{"formula": "Rb3Ca2SnCl9", "sg": "P-3m1", "xc": "r2SCAN+rVV10", "Vzz at the Ca nucleus [×10²¹ V/m²]": 0.053, "asymmetry parameter η of the Ca EFG tensor": 0.00, "magnitude of e²qQ/h at the Ca site [MHz]": 0.052, "highest Ca NQR frequency [MHz]": 0.011, "Vzz at the Sn nucleus [×10²¹ V/m²]": -0.199, "asymmetry parameter η of the Sn EFG tensor": 0.00}
{"formula": "RbNa2Np2O7", "sg": "I4/mmm", "xc": "r2SCAN", "ab-plane effective electron mass [m_0]": 1.9}
{"formula": "BaAuIn", "sg": "P-6m2", "xc": "r2SCAN", "Drude plasma energy ħΩ_p [eV]": 4.63, "√⟨v_F²⟩ [×10⁵ m/s]": 6.52, "resistivity–mean free path product (ρλ) [×10⁻¹⁶ Ω m²]": 16.2, "minimum unscreened plasma frequency [eV]": 4.34, "largest principal plasma frequency [eV]": 4.77, "ρλ along the most favorable axis [×10⁻¹⁶ Ω m²]": 14.4}
{"formula": "BaMg2AgAu", "sg": "I4mm", "xc": "r2SCAN", "C11 [GPa]": 59.9, "C12 [GPa]": 34.6, "C13 [GPa]": 35.3, "C33 [GPa]": 62.0, "C44 [GPa]": 20.8, "C66 [GPa]": 18.6}
{"formula": "Sc2Al3Si2", "sg": "C2/m", "xc": "r2SCAN", "absorptive part ε2 of the interband dielectric function averaged from 800 to 2500 nm": 32}
{"formula": "C8H20N22O6", "sg": "P-1", "xc": "r2SCAN+rVV10", "average QTAIM charge of C [e]": 1.18, "average QTAIM charge of H [e]": 0.40, "average QTAIM charge of O [e]": -0.81, "average QTAIM charge of N [e]": -0.57}
{"formula": "NaGeP", "sg": "R3m", "xc": "r2SCAN+rVV10", "energy separation between the two highest valence bands [eV]": 0.62}
{"formula": "KAg7Br12", "sg": "Im-3", "xc": "r2SCAN+rVV10", "magnetization [T]": 0.024, "spin polarization at the Fermi level [%]": 0.0}